Computed values

monoclinic Au<sub>5</sub>Pt (P2/m, no. 10) was studied in PBEsol, where its mean density of states in a window of roughly ±0.2 eV centred on E<sub>F</sub> equals 0.335 states/eV per atom.
Within WC, hexagonal V<sub>3</sub>N (P6<sub>3</sub>22, no. 182) is found to have a mean density of states in a window of roughly ±0.2 eV centred on E<sub>F</sub> of 1.160 states/eV per atom.
Within PBEsol, Mn5Fe (Cm) is found to have a mean density of states in a window of roughly ±0.2 eV centred on E<sub>F</sub> of 1.201 states/eV per atom, a Hill shear modulus of 156.2 GPa, an aggregate Young's modulus Y (VRH) of 402.0 GPa, a Voigt-Reuss-Hill Poisson ratio ν<sub>VRH</sub> of 0.287, a speed of sound (longitudinal, polycrystalline) of 7.643 km/s and a shear sound speed (polycrystalline) of 4.177 km/s.
orthorhombic Ga<sub>2</sub>NiHf (Cmcm, no. 63) was studied in PBEsol, where its mean density of states in a window of roughly ±0.2 eV centred on E<sub>F</sub> equals 0.449 states/eV per atom, its Hill shear modulus equals 76.40 GPa, its aggregate Young's modulus Y (VRH) equals 196.2 GPa, its Voigt-Reuss-Hill Poisson ratio ν<sub>VRH</sub> equals 0.284, its speed of sound (longitudinal, polycrystalline) equals 4.900 km/s and its shear sound speed (polycrystalline) equals 2.689 km/s.
tetragonal Pd<sub>8</sub>NbTi (P4/m, no. 83) (external pressure of 2 GPa) was studied in HISS, where its mean density of states in a window of roughly ±0.2 eV centred on E<sub>F</sub> equals 0.590 states/eV per atom.
Within HSE06, cubic MgGaCuPt (F-43m, no. 216) is found to have a mean density of states in a window of roughly ±0.2 eV centred on E<sub>F</sub> of 0.247 states/eV per atom, an avg. Fermi velocity v<sub>F</sub> of 12.85 10⁵ m/s, a Hill shear modulus of 35.18 GPa, an aggregate Young's modulus Y (VRH) of 96.62 GPa, a second-order elastic constant C<sub>11</sub> of 141.3 GPa and a second-order elastic constant C<sub>12</sub> of 119.6 GPa.
Within r2SCAN, epsilon-TaN (P-62m, no. 189) is found to have a mean density of states in a window of roughly ±0.2 eV centred on E<sub>F</sub> of 0.086 states/eV per atom.
hexagonal RuSc<sub>6</sub>Se<sub>2</sub> (P-62m, no. 189) (external pressure of 3 GPa) was studied in LDA, where its mean density of states in a window of roughly ±0.2 eV centred on E<sub>F</sub> equals 0.990 states/eV per atom.
trigonal AgPt<sub>2</sub>Mg<sub>6</sub> (P-3m1, no. 164) was studied in PBEsol, where its mean density of states in a window of roughly ±0.2 eV centred on E<sub>F</sub> equals 0.355 states/eV per atom.
Within r2SCAN, monoclinic Ni<sub>7</sub>V<sub>2</sub> (C2/m, no. 12) (using the Ta<sub>2</sub>Ni<sub>7</sub> cell parameters) is found to have a mean density of states in a window of roughly ±0.2 eV centred on E<sub>F</sub> of 1.045 states/eV per atom.
Within TM, cubic Co<sub>2</sub>W (Fd-3m, no. 227) (AFM, alternating (001) planes) (remark: doubtful: the run may have ended in a false, metastable or unconverged electronic or spin state) is found to have a mean density of states in a window of roughly ±0.2 eV centred on E<sub>F</sub> of 1.555 states/eV per atom, a near-E<sub>F</sub> spin polarization of -12.83 % and a maximum local spin moment of 0.283 Bohr magnetons.
Ta2SiSeTe (P3m1) was studied in PBEsol, where its mean density of states in a window of roughly ±0.2 eV centred on E<sub>F</sub> equals 0.265 states/eV per atom.
Within HSE06, tetragonal Cd<sub>2</sub>Hg<sub>2</sub>S<sub>3</sub>Se (P4/mmm, no. 123) is found to have a mean density of states in a window of roughly ±0.2 eV centred on E<sub>F</sub> of 0.128 states/eV per atom.
tetragonal CoMo<sub>4</sub>Ti<sub>5</sub> (P4/mmm, no. 123) was studied in vdW-DF-C09, where its mean density of states in a window of roughly ±0.2 eV centred on E<sub>F</sub> equals 1.382 states/eV per atom, its near-E<sub>F</sub> spin polarization equals -1.16 % and its maximum local spin moment equals 0.352 Bohr magnetons.
trigonal Mo<sub>2</sub>Ta<sub>3</sub>Nb<sub>4</sub> (P-3m1, no. 164) (external pressure of 4 GPa) was studied in PBEsol (remark: doubtful), where its mean density of states in a window of roughly ±0.2 eV centred on E<sub>F</sub> equals 0.956 states/eV per atom.
Within r2SCAN, Sc4RhCu2Al (R-3m) is found to have a mean density of states in a window of roughly ±0.2 eV centred on E<sub>F</sub> of 0.586 states/eV per atom.
Within r2SCAN, cubic Mn<sub>3</sub>Cr (Pm-3m, no. 221) is found to have a mean density of states in a window of roughly ±0.2 eV centred on E<sub>F</sub> of 1.177 states/eV per atom, an avg. Fermi velocity v<sub>F</sub> of 4.106 10⁵ m/s, a Hill shear modulus of 101.0 GPa, an aggregate Young's modulus Y (VRH) of 272.1 GPa, a second-order elastic constant C<sub>11</sub> of 363.1 GPa and a second-order elastic constant C<sub>12</sub> of 265.2 GPa.
Within SOGGA, B19 PdTi (Pmma, no. 51) (uniaxial strain ε = -1% along [001]) is found to have a mean density of states in a window of roughly ±0.2 eV centred on E<sub>F</sub> of 1.198 states/eV per atom, an avg. Fermi velocity v<sub>F</sub> of 2.970 10⁵ m/s, an E(ε) − E(0) of 1.071 meV atom⁻¹ and a σ (uniaxial, tension positive) of -1.904 GPa.
Within vdW-DF2, Ti2Ir (I4/mcm) (on the lattice of Zr2Ir) is found to have a mean density of states in a window of roughly ±0.2 eV centred on E<sub>F</sub> of 1.329 states/eV per atom.
orthorhombic PdNi<sub>3</sub> (Imm2, no. 44) was studied in r2SCAN, where its mean density of states in a window of roughly ±0.2 eV centred on E<sub>F</sub> equals 1.161 states/eV per atom, its avg. Fermi velocity v<sub>F</sub> equals 2.561 10⁵ m/s, its near-E<sub>F</sub> spin polarization equals -76.26 % and its maximum local spin moment equals 0.813 Bohr magnetons.
Within BEEF-vdW, orthorhombic V<sub>2</sub>ZrS (Cmcm, no. 63) (using the ZrTi<sub>2</sub>S cell parameters) is found to have a mean density of states in a window of roughly ±0.2 eV centred on E<sub>F</sub> of 0.670 states/eV per atom.
Within HSE06, trigonal GaTiMoC (P-3m1, no. 164) is found to have a mean density of states in a window of roughly ±0.2 eV centred on E<sub>F</sub> of 0.205 states/eV per atom.
Within LDA, Sn2Te3 (R-3m) (+1.5% biaxial strain in the (0001) plane) is found to have a mean density of states in a window of roughly ±0.2 eV centred on E<sub>F</sub> of 0.404 states/eV per atom, an E(ε) − E(0) of 1.985 meV atom⁻¹ and an average in-plane normal stress (+ tensile, − compressive) of 0.629 GPa.
Within HSE06, tetragonal MnSrP (P4/nmm, no. 129) (external pressure of 4.5 GPa) (remark: doubtful: the cell isn't fully relaxed) is found to have a mean density of states in a window of roughly ±0.2 eV centred on E<sub>F</sub> of 0.391 states/eV per atom, a near-E<sub>F</sub> spin polarization of -38.43 % and a maximum local spin moment of 3.732 Bohr magnetons.